non-crystalline Al2O3 with 7.2 surface OH groups per square nanometer, reaction O-H* + AlMe2(OiPr) → O-AlMe2* + iPrOH (AlMe2(OiPr) = isopropoxodimethylaluminium) at a full inhibitor layer of (dimethylamino)trimethylsilane (bound by SiMe3(NMe2) + H* → SiC3H9* + C2H7N; 2.7 per nm²), less one molecule per cell,, lateral cell area: 1.11 nm² by r2SCAN+rVV10 (remark: one patch of a glass that a learned potential made; the slab has a lower form) -> Bader partial charge on the reacting Al atom in the transition-state structure 2.47 e